{"compound": "lithium tetrachloroiodate", "space_group": "P21/c", "method": "HSE", "theoretical band-gap energy [eV]": 3.16}